First-principles data

r²SCAN gives Y<sub>4</sub>Fe<sub>3</sub>In<sub>16</sub> intermetallic (P4/mmm, #123) an In 5p electron count per atom (filled states) of 2.1 and an In 5p-band center vs. E<sub>F</sub> (occupied states) of -3.30 eV.